Within r²SCAN, SmNiBi$_{2}$ (space group I4/mmm) is found to have a theoretical density of 10.48 g/cc, an E$_{hull}$ (compound itself excluded from the hull) of 60 meV atom⁻¹ and an electronic density of states at the Fermi level N(E$_{F}$) of 0.56 per eV per atom.
Within r²SCAN, Cs$_{3}$PdH$_{5}$ (space group P4/mbm) is found to have a theoretical density of 4.04 g/cc, an E$_{hull}$ (compound itself excluded from the hull) of -2 meV atom⁻¹ and an atomisation energy per atom of 2.31 eV per atom.
Within r2SCAN+rVV10, ordered Mg$_{0.8}$Hg$_{0.2}$Cl$_{2}$ (space group R$\bar{3}$m) is found to have a theoretical density of 3.17 g/cc, an E$_{hull}$ (compound itself excluded from the hull) of 15 meV atom⁻¹ and an atomisation energy per atom of 3.35 eV per atom.
RaSrNi2Si2 (space group Pcca) was studied in r²SCAN, where its theoretical density equals 5.68 g/cc, its E$_{hull}$ (compound itself excluded from the hull) equals 12 meV atom⁻¹, its atomisation energy per atom equals 4.13 eV per atom and its electronic density of states at the Fermi level N(E$_{F}$) equals 0.71 per eV per atom.
SmIr$_{2}$B$_{2}$ (space group Fddd) was studied in r²SCAN, where its theoretical density equals 12.47 g/cc, its E$_{hull}$ (compound itself excluded from the hull) equals -49 meV atom⁻¹ and its electronic density of states at the Fermi level N(E$_{F}$) equals 0.41 per eV per atom.
Within r²SCAN, Mg$_{2}$Cu$_{2}$GaAl (space group Ama2) is found to have a theoretical density of 4.93 g/cc, an E$_{hull}$ (compound itself excluded from the hull) of -8 meV atom⁻¹, an atomisation energy per atom of 3.17 eV per atom and an electronic density of states at the Fermi level N(E$_{F}$) of 0.19 per eV per atom.
LaCu$_{2}$B$_{2}$C (space group I4/mmm) was studied in r²SCAN, where its theoretical density equals 6.60 g/cc, its E$_{hull}$ (compound itself excluded from the hull) equals 118 meV atom⁻¹, its atomisation energy per atom equals 5.56 eV per atom and its electronic density of states at the Fermi level N(E$_{F}$) equals 0.33 per eV per atom.
Within r²SCAN, Na$_{3}$B$_{7}$O$_{12}$ (space group I$\bar{4}$3d) is found to have a theoretical density of 2.28 g/cc and an atomisation energy per atom of 6.14 eV per atom. In experiments on (Na2O)0.30(B2O3)0.70 (alloy, amorphous), the density is 2.34 g/cm³ (annealed glass, batch composition, Archimedes in kerosene).